## Mo6GaBi in Pm-3
r²SCAN results
density of states N(E) averaged over approximately EF ± 0.2 eV: 0.516 states/eV per atom

## GeMo2SnTe6 in R3, #146, (0001)-plane biaxial strain: -1.5%
rev-vdW-DF2 results
density of states N(E) averaged over approximately EF ± 0.2 eV: 0.518 states/eV per atom
near-EF spin polarization: 74.68 %
highest spin moment of any atom: 1.840 μ_B
ΔE vs. the undeformed cell: 2.978 meV atom⁻¹
avg. in-plane stress (+ = tension): -0.952 GPa